DFT results

the reaction Mo((CH3)3CN)2(N(CH3)2)2* → Mo((CH3)3CN)2(CH3NCH2)(N(CH3)2)* + H* on Mo(110) precovered with 5.7 CH3 per nm², 1.75 nm² cell; r2SCAN+rVV10//rev-vdW-DF2 (remark: the same calculation in rev-vdW-DF2 missed its lab check on clean surfaces' barriers; getting through the layer probably has a higher barrier); activation energy from the adsorbed reactant: 0.61 eV; apparent activation barrier, referenced to the gas-phase reactant: -0.37 eV
wurtzite GaN, Ge_{Ga}–N_{i}, charge +1, spin 1/2, about C1 symmetry, nucleus: N with 4 Ga at 1.93 to 1.96 Å, 2.82 Å from the atom with the most spin; hybrid DFT (HSE06); ¹⁴N isotropic hyperfine coupling constant: 8.18 MHz; ¹⁴N anisotropic hyperfine constant b (A∥ = a + 2b): 1.97 MHz; C_Q(¹⁴N): 0.47 MHz; asymmetry of the EFG tensor: 0.81; Voronoi spin population of the atom: 0.036 electrons; site-projected net spin of s character (PAW sphere): 0.003 electrons
bare GaAs(110), Si atom (in Cl3Si; bonded to 3 Cl, and to As of the surface) of the adsorbed product of the step Si2Cl6 → SiCl3* + SiCl3* (SiCl3 = trichlorosilyl), coverage 0.74 per nm²; HSE06 ΔSCF on r2SCAN+rVV10 geometries (remark: its lab check passed, but had no case like this; the product may have lower forms); BE(Si 2p3/2) relative to E_vac of the surface prior to adsorption (single-line experimental calibration): 107.91 eV
monoclinic HfO2, Sc_{Hf}–Cu_{i}, charge -1, spin 1/2, about C1 symmetry, nucleus: Cu with 3 O at 1.94 to 2.27 Å, 1 Sc at 2.58 Å and 3 Hf at 2.58 to 2.75 Å, part of the defect and with the most spin; DD-PBE0 on HSE06 geometries (remark: this charge is never the stable one); Voronoi spin population of the atom: 0.260 electrons
α-cristobalite SiO2(101) surface with 4.9 single silanol groups per nm², band of the O-H stretch of OH bonded to Hf (the 2nd highest in wavenumber of 3 such; one mode per cell) at the reacting site before the step Hf-O-H* + SiMe3(NMe2) → Hf-O-SiMe3* + HNMe2 (earlier: HfCl4 binds at O-H and loses Cl as HCl, then H2O replaces the grafted group's Cl with OH, releasing HCl (three times)), cell area 1.6 nm²; r2SCAN+rVV10 (remark: not checked against measurements); I_IR per cell (E ⊥ surface): 0.4 km/mol
amorphous InGaZnO4 (cooled at 270 K/ps), Zn atom (bonded to 4 O; 3.36 Å from the defect) at an O vacancy (charge +2; the missing O was bonded to 1 In, 1 Ga and 1 Zn; nearest metals Zn at 1.9 Å, In at 2.2 Å, Zn at 2.5 Å, Ga at 3.1 Å and Zn at 3.4 Å); DFT (r2SCAN) (remark: not checked against measurements; a learned potential made the glass; includes a lasting rearrangement of the glass; without the cell's charged background, about 0.2 eV higher per unit of positive charge; with the core hole its sign may differ); Zn 1s binding energy shift in the initial-state approximation, relative to the Zn mean in the pristine film: 0.17 eV; change in the atom's initial-state Zn 1s binding energy on introducing the defect: -0.24 eV
zircon-type HfSiO4, N_{O}–Ti_{Hf}, most stable geometry for each charge state; hybrid DFT (HSE06) (remark: not checked against measurements); lowest principal elastic dipole moment at charge -1 and E_F = E_v (positive sign: defect expands the lattice): -5.2 eV; middle eigenvalue of the elastic dipole tensor, charge state -1, E_F at the valence band maximum (positive for lattice expansion): -4.1 eV; P_1 in the -1 charge state for E_F = E_v (elastic dipole principal values ordered P_1 ≥ P_2 ≥ P_3, positive for dilatation of the crystal): 0.6 eV
bare α-Al2O3 (0001) substrate, F atom (bonded to C) of intact adsorbed CH2F2, surface coverage 0.73 nm⁻²; r2SCAN+rVV10; F-C bond distance: 1.33 angstrom; height above the topmost non-hydrogen atom of the adsorbate-free surface: 3.8 angstrom
amorphous indium gallium zinc oxide with an atomic ratio of In:Ga:Zn = 1:1:2, In atom (bonded to 6 O; 3.97 Å from the defect) at an O vacancy with one H 2.4 Å away (charge -1; as H on metal; the missing O was bonded to 1 In, 1 Ga and 2 Zn; the metals nearest to the vacant site are Zn at 1.5 Å, Zn at 1.6 Å, In at 2.0 Å, Ga at 3.0 Å and Ga at 3.6 Å); HSE06 on r2SCAN geometries (remark: such values missed their lab check, which had only other elements; a learned potential made the glass; it may ionize in a larger cell; metals trap two of the electrons, and in HSE06 such forms are almost never as stable as charge +1; includes a lasting rearrangement of the glass); C_Q (e²qQ/h) of ¹¹⁵In: -265 MHz
Mg/Nb co-substituted Pca2₁ HfO2 (Mg on 6.25% of cation sites, Nb on 12.5% of cation sites), zero stress, single Hf26Nb4Mg2O64 SQS, homogeneous polarization switching via Pbcm, O ions crossing the cation planes; HSE06 on r2SCAN+rVV10 geometries (remark: not checked against measurements); polarization reversal barrier: 186.2 meV per formula unit
Si–Cl bond cleavage in SiH3-Cl by HF2⁻ in aqueous solution, microsolvated by 3 extra waters, 1 mol/L etchant, associative route; LC-ωPBE-D3(BJ)/SMD//B3LYP-D4 (remark: this method missed its lab check; no saddle was found, so a constrained structure stands in for it); ΔG‡(TS2) with respect to the separated reactants for Si–Cl bond scission at 25 °C: -10.9 kJ/mol
H substituting for one Si atom at a depth of 1.6 Å in Ni/Si-terminated NiSi(010), cell axes b < a < c, H displaced to one side of the vacancy, counting the cost of forming it; rev-vdW-DF2 (remark: this method missed its lab check on pure metals; metastable, as a structure with a displaced host atom lies lower); E_f(H_Si) with μ_H = ½ E(H2, g) and μ_Si from bulk Si: 1.51 eV; ΔE_seg (this site minus the equivalent site at 5.0 Å depth): -0.06 eV
amorphous indium gallium zinc oxide with an atomic ratio of In:Ga:Zn = 3:1:1, In atom (bonded to 5 O; 3.69 Å from the defect) at an O vacancy with one H 3.9 Å away (charge -1; as H on metal; the missing O was bonded to 2 In and 1 Zn; the metals nearest to the vacant site are Ga at 1.1 Å, Zn at 1.8 Å, Zn at 2.0 Å, In at 3.3 Å and Zn at 3.4 Å); HSE06 on r2SCAN geometries (remark: such values missed their lab check, which had only other elements; a learned potential made the glass; it may ionize in a larger cell; metals trap two of the electrons, and in HSE06 such forms are almost never as stable as charge +1); C_Q (e²qQ/h) of ¹¹⁵In: -303 MHz
Ti(NMe2)4 adsorbed on hydroxylated β-Ga2O3(010), with 5.8 terminal OH and 5.8 bridging OH per nm², not dissociated, surface concentration 0.73E14 cm-2; r2SCAN+rVV10 (remark: partly dissociated, with a bond stretched by over 18%; at best metastable, as a reacted form is lower in r2SCAN+rVV10); distortion energy of the surface on adsorption: 1.29 eV; E(adsorbate in adsorbed geometry) − E(relaxed free adsorbate): 2.00 eV; interaction energy between the distorted adsorbate and distorted surface: -4.61 eV; nonlocal dispersion contribution to the adsorption energy: -0.93 eV
MgF2(110), reaction MgI* + F* + HI(g) → MgI2* + HF(g) at a top Mg atom (originally bonded to 5 F), 1.58 nm² surface cell; RPBE//r2SCAN+rVV10 (remark: not checked against measurements; a state may be metastable); reaction energy of the ligand's uptake: 1.66 eV
P impurity at the Sigma 11 (113) symmetric tilt boundary about [1-10] in fcc Ag, A = 0.70 nm² per solute; RPBE (remark: only its sign in r2SCAN was checked against measurements); free-surface minus interface segregation energy per solute atom (Rice-Wang, negative = embrittling), with the most stable site on either fracture surface: -0.55 eV
WSi2 (space group I4/mmm), diffusion of interstitial Cd; optB86b-vdW on r2SCAN geometries (remark: not checked against measurements; a lower, disordered structure isn't counted); activation energy for migration within the (001) plane: 1.06 eV; upper bound on the migration barrier for three-dimensional diffusion: 3.25 eV
amorphous In-Zn-O with In:Zn = 1:2, O atom (bonded to 3 In and 1 Zn; 2.80 Å from the defect) at an O vacancy with two H 4.1 and 4.2 Å away (charge 0; as two H on metals; the missing O was bonded to 4 In; the metals nearest to the vacant site are In at 2.3 Å, In at 2.6 Å, In at 2.6 Å, In at 2.8 Å and Zn at 3.0 Å); DFT (r2SCAN) (remark: not checked against measurements; a learned potential made the glass; with the core hole its sign may differ); O 1s binding energy shift in the initial-state approximation, relative to the O mean in the pristine film: 0.14 eV; change in the atom's initial-state O 1s binding energy on introducing the defect: 0.14 eV
amorphous indium gallium zinc oxide with an atomic ratio of In:Ga:Zn = 1:2:1, O atom (bonded to 3 Ga; 3.64 Å from the defect) at an O vacancy (charge +2; the missing O was bonded to 1 In and 2 Zn; nearest metals Zn at 2.0 Å, In at 2.0 Å, Zn at 2.1 Å, Ga at 3.5 Å and In at 3.7 Å); DFT (r2SCAN) (remark: such values missed their lab check; a learned potential made the glass; includes a lasting rearrangement of the glass); ¹⁷O quadrupolar coupling constant C_Q: 4.13 MHz; asymmetry η_Q of the quadrupole coupling tensor: 0.47
near-interface O interstitial in the o-Hf0.5Zr0.5O2(100)/a-SiO2 stack, 0.4 Å into the orthorhombic Hf0.5Zr0.5O2 from interface 1, bonded to 1 Hf + 2 O at charge +2, bonded to 1 Hf + 1 Si + 1 Zr at charge -2; hybrid DFT (HSE06) (remark: one site in one model; a metastable level; the defect moves or rebonds away from this site; this method missed its lab check); trap depth ε(-1/-2) below the o-Hf0.5Zr0.5O2 CBM: 4.01 eV; E_t − E_v (-1/-2), a-SiO2: 2.12 eV; E_c − E(-1/-2), amorphous SiO2: 5.35 eV
amorphous indium gallium zinc oxide with an atomic ratio of In:Ga:Zn = 1:3:2, O atom (bonded to 1 In, 2 Ga and 1 Zn; 3.80 Å from the defect) at interstitial H (charge +1; as a hydroxyl; nearest metals Ga at 2.4 Å, Ga at 2.5 Å, Ga at 2.5 Å, Zn at 2.6 Å and In at 3.1 Å); DFT (r2SCAN) (remark: not checked against measurements; a learned potential made the glass; without the cell's charged background, about 0.2 eV higher per unit of positive charge; with the core hole its sign may differ); O 1s binding energy shift in the initial-state approximation, relative to the O mean in the pristine film: 0.57 eV; change in the atom's initial-state O 1s binding energy on introducing the defect: 0.18 eV
Rh(acac)(CO)2(a) → Rh(CO)2(a) + acac(a) on Zn-covered Rh(111), 15.9 Zn per nm², 1.57 nm² cell, acac: acetylacetonate; harmonic transition-state theory on optB88-vdW//rev-vdW-DF2 (remark: the same calculation in rev-vdW-DF2 missed its lab check on clean surfaces' barriers; the saddle is mainly another motion than the bond's breaking; may be too fast, as any rise to the separated fragments isn't counted); log10 k_f(200 °C) in s⁻¹: 11.4; log10 k_f(300 °C) in s⁻¹: 11.8; log10 k_f(400 °C) in s⁻¹: 12.1; log10 of the reactive uptake coefficient per gas-surface collision at T = 300 °C: 0.0
solid Os(tmeda)(acac)2, molecular crystal, sp. gr. P-1, Z(primitive) = 2, assumed isotypic with the Ru analogue; r2SCAN-D4//rev-vdW-DF2 (remark: the same calculation in rev-vdW-DF2 missed its lab check on differences between like compounds); sublimation energy at 0 K without ZPE: 124.6 kJ/mol; Δ_subH at 298 K (approximated by static Δ_subE − 2RT): 119.6 kJ/mol; D4 London dispersion contribution to the sublimation energy (no vibrations): 82.6 kJ/mol
tetragonal GeO2, point defect Al_{i}, charge state +3; HSE06 (partly with r2SCAN force constants) + T-matrix (remark: not checked against measurements; the defect's scattering is probably a little low; a charged defect's resonance can depend on the cell's size); minimum resonant phonon-scattering frequency, sharp or broad, from the phase shifts δ(ω): 3.7 THz